First-principles data

| Compound | Symmetry | Theory | Result |
|---|---|---|---|
| Ni3AlO6 | No. 11 | r²SCAN | heat of formation -1.54 eV atom⁻¹ |
| Cu2ZnSiTe2S2 | No. 5 | HSE | calculated direct gap Eg^dir 1.80 eV; mass density 5.04 g/cm^3; formation energy ΔEcp relative to the most competing phases 44 meV atom⁻¹ |